K3B6O10Br (R3m)
functional: at 0 K, r2SCAN
largest clamped Pockels coefficient r: 1.07 pm/V
largest clamped n³r over the permittivity along the field: 0.84 pm/V
clamped n³r in the best direction: 4.3 pm/V

AgInGeSe₄ (I4̄)
functional: at 0 K, r2SCAN+rVV10
largest clamped Pockels coefficient r: 6.55 pm/V
largest clamped n³r: 144.9 pm/V
clamped n³r over the permittivity along the field in the best direction: 13.64 pm/V

BaNbO₂N (P3₁)
functional: at 0 K, r2SCAN
largest clamped Pockels coefficient r: 32.43 pm/V
largest clamped n³r: 502.9 pm/V
clamped n³r over the permittivity along the field in the best direction: 13.57 pm/V

Cs2TeSeS (Cm)
functional: at 0 K, r2SCAN+rVV10
largest clamped Pockels coefficient r: 41.59 pm/V
largest clamped n³r: 680.8 pm/V
clamped n³r over the permittivity along the field in the best direction: 48.26 pm/V

ordered Na₀.₅Li₀.₅AsSe₂ (Pc)
functional: at 0 K, r2SCAN+rVV10
largest clamped Pockels coefficient r: 27.98 pm/V
largest clamped n³r: 875.6 pm/V
clamped n³r over the permittivity along the field in the best direction: 53.03 pm/V

Li₂MgZrS₄ (C2/m)
functional: at 0 K, the Pockels tensor
largest clamped Pockels coefficient r: 0.00 pm/V
largest clamped n³r over the permittivity along the field: 0.00 pm/V
clamped n³r in the best direction: 0.0 pm/V

MgSnP₂ (Pmc2₁)
functional: at 0 K, r2SCAN
largest clamped Pockels coefficient r: 2.32 pm/V
largest clamped n³r: 55.0 pm/V
clamped n³r over the permittivity along the field in the best direction: 5.01 pm/V

BaCaPCl (R3m)
functional: at 0 K, r2SCAN+rVV10
largest clamped Pockels coefficient r: 6.41 pm/V
clamped n³r in the best direction: 77.2 pm/V
largest clamped n³r over the permittivity along the field: 5.65 pm/V

Ag2TaNbO6 (R3)
functional: at 0 K, r2SCAN
largest clamped Pockels coefficient r: 49.52 pm/V
clamped n³r in the best direction: 717.6 pm/V
largest clamped n³r over the permittivity along the field: 10.49 pm/V

Cd(OH)Br (P2₁/c)
functional: at 0 K, the Pockels tensor
largest clamped Pockels coefficient r: 0.00 pm/V
clamped n³r over the permittivity along the field in the best direction: 0.00 pm/V
largest clamped n³r: 0.00 pm/V

MoO3·2H2O (P21)
functional: at 0 K, r2SCAN+rVV10
largest clamped Pockels coefficient r: 46.88 pm/V
clamped n³r in the best direction: 425.1 pm/V
largest clamped n³r over the permittivity along the field: 22.65 pm/V

TlTeO₂F (Cm)
functional: at 0 K, r2SCAN
largest clamped Pockels coefficient r: 12.83 pm/V
largest clamped n³r: 90.5 pm/V
clamped n³r over the permittivity along the field in the best direction: 7.62 pm/V